First-principles data

Crystal	Case	Method	Remark	Dopant or impurity segregation energy, bulk Ru substitutional site as zero (negative if trapped) [eV]
hcp-Ru STGB (11-21)[1-100] with Ta solute	most open Ru substitutional site, solute coverage 1/0.84 nm⁻²	DFT (r2SCAN)	this method missed its lab check	-0.34